Simulation summary

Q: What does transition-state theory on rev-vdW-DF2//r2SCAN+rVV10 give for the reaction [C11H19O2]* + Mo(CO)6 → [C11H19O2]Mo(CO)5* + CO at a full inhibitor layer of 2,2,6,6-tetramethyl-3,5-heptanedione (enol) (bound by Hthd + NH2* → C11H19O2* + NH3; 1.7 per nm²), less one molecule per cell, on a-Si₃N₄ with 4.3 NH₂/nm² and 4.3 NH/nm² (1.16 nm² cell, gas at 10 Pa) (remark: not checked against measurements; its edge-sharing tetrahedra may be unusually reactive; one patch of a glass that a learned potential made; the reference layer relaxed to a lower form; the slab has a lower form; with estimated vibrations)?
A: The log10 of the first-order rate constant for reaction of the adsorbed species, in s⁻¹, at 250 °C is -3.3.

Q: What does HSE06 give for Mg_Hf in HZO [Pc] (polar orthorhombic phase, Hf and Zr in alternate (001) planes, charge -1, spin 1/2, about C1 symmetry, nucleus: Hf with 7 O at 2.03 to 2.26 Å, 2.26 Å from the atom with the most spin)?
A: The local spin population from Voronoi analysis is -0.011 electrons, the p-projected spin magnetization within the atom's PAW sphere is -0.001 electrons and the d-orbital spin population in the atom's PAW sphere is -0.011 electrons.

Task: estimate the r²SCAN result for Ba_Sn in rutile tin dioxide [P4₂/mnm] (remark: the spin is unsure).
Answer: number of unpaired electrons in the +2 charge state 2, number of unpaired electrons in the 0 charge state 0.0, number of unpaired electrons in the -1 charge state 1, number of unpaired electrons in the -2 charge state 0.0, local magnetic moment on the Ba atom in charge state +2, within its PAW sphere 0.08 μB and local magnetic moment on the Ba atom in charge state -1, within its PAW sphere 0.10 μB

Q: What does RPBE//r2SCAN+rVV10 give for the etch step (*Si)2(*SiF)SiF + HF(g) → (*Si)2SiF2 + *SiHF (HF breaking the Si-Si dimer bond) on Si(100)-(2×1), with one F on each dimer atom (1.18 nm² cell) (remark: not checked against measurements)?
A: The pre-reaction adsorption energy, negative for a bound state is 0.07 eV and the reaction energy from the separated reactants to the product is -0.91 eV.

Q: What does r2SCAN+rVV10 give for a C atom (in C2H3O2; bonded to 3 H and C) of reacted acetic acid (split into C2H3O2 (on Hf) and H (on N)) on aminated (001)-oriented monoclinic HfO₂ with surface densities of 3.8 nm⁻² for bridging NH₂ and 3.8 nm⁻² for bridging OH (coverage 0.95 per nm²) (remark: the surface is metastable, as it has a lower form; other products may be lower)?
A: The bond distance R(C–H) is 1.09 Å, the r(C-C) is 1.50 Å and the height along the surface normal, measured from the adsorbate-free slab's topmost heavy atom is 1.9 Å.

Task: estimate the HSE06-D3(BJ)//r2SCAN+rVV10 result for the reaction [CHO2]* + Ru(EtCp)2 → EtCp* + [CHO2]Ru(EtCp) (Ru(EtCp)2 = bis(ethylcyclopentadienyl)ruthenium) at a full inhibitor layer of HCOOH (bound by HCOOH + OH* → CHO2* + H2O; 4.1 per nm²) on amorphous SiO₂ with 4.1 OH per 100 Å² of surface (1.45 nm² cell) (remark: not checked against measurements; from a constrained structure, not a true saddle; one patch of a glass that a learned potential made; the slab has a lower form).
Answer: saddle-point energy relative to the isolated reactants 2.80 eV and activation barrier from the adsorbed state 3.68 eV

Task: estimate the r2SCAN-D4//ωB97X-D3(BJ) result for the gas-phase dissociative electron attachment e⁻ + TeF → Te + F⁻ (remark: not checked against measurements).
Answer: thermodynamic threshold (T = 0 K) 0.24 eV

Task: estimate the r2SCAN + Boltzmann transport with a constant mean free path result for LaNiSi [I41md] (r2SCAN structure) (remark: not checked against measurements).
Answer: three-axis-averaged transverse orbital Δρ/ρ(0) at Bℓ = 100 T nm (ℓ the mean free path) 1.2 %, three-axis-averaged transverse orbital Δρ/ρ(0) at Bℓ = 1000 T nm (ℓ the mean free path) 34 %, orbital Δρ/ρ (B ∥ I, three-axis average, Bℓ = 100 T nm) 0.41 % and orbital Δρ/ρ (B ∥ I, three-axis average, Bℓ = 1000 T nm) 9.1 %

Q: What does HSE06 give for Ti on Zn's site with added H near the interface of amorphous Al2O3 on amorphous InGaZn4O7 (2.3 Å into the amorphous InGaZn4O7 from interface 1) (remark: one site in one model)?
A: The net magnetic moment (spin only) in charge state +1 is 0.00 μB.

Q: What does DD-PBE0 on HSE06 geometries give for Ga on Zn's site next to a vacancy of Zn in InGaZnO4 [P2/m] (Ga and Zn ordered in rows, charge 0, spin 1/2, about Cs symmetry, nucleus: Zn with 4 O at 1.96 to 2.02 Å, 4.38 Å from the atom with the most spin) (remark: this charge is never the stable one)?
A: The C_Q(⁶⁷Zn) is 6.20 MHz and the local spin population from Voronoi analysis is 0.002 electrons.

Task: estimate the ωB97M-V//ωB97X-D3(BJ) result for the dissociation of rearranged TiHCl₃⁺ into TiHCl₂⁺ and Cl in the gas phase (remark: not checked against measurements; a ground state's spin is unsure).
Answer: D(0 K) 3.88 eV

Q: What does ωB97M-V//ωB97X-D3(BJ) give for gaseous IrMe(CO) (name: carbonyl(methyl)iridium) (remark: not checked against measurements; includes a large, rough spin-orbit shift)?
A: The adiabatic electron affinity EA_ad is 2.24 eV.